formula; symmetry; system; theory; E_form [eV/atom]
WBeB (tungsten beryllium boride); P-62m, #189; -; r2SCAN; -0.29
ZnAl3O5 (zinc aluminum oxide); P21/m, #11; NSP calculation; r2SCAN; -2.89
Ta5Ge (tantalum germanide); R-3m, #166; -; r2SCAN; -0.01
Ga2RuO5 (gallium ruthenium oxide); C2/c, #15; -; r2SCAN; -1.68